First-principles data

Compound, Method, Remark, Result
"HF with O=C(O)C(F)Cl, 250 °C, 5000 Pa", B3LYP-D3(BJ) saddle energies with OrbMol vibrations in Eyring rates, "the pressure is the additive's, beside 1,000 Pa of HF", helper's share of the nitride's rate 0.90; log10 of the nitride's etch rate in nm/min -1.89; log10 of the selectivity for nitride 3.80
HF assisted by trifluoroacetic acid at T = 120 °C and P = 1000 Pa, B3LYP-D3(BJ) saddle energies with OrbMol vibrations in Eyring rates, "the pressure is the additive's, beside 1,000 Pa of HF", helper's share of the nitride's rate 0.99; log10 of the selectivity for nitride 8.31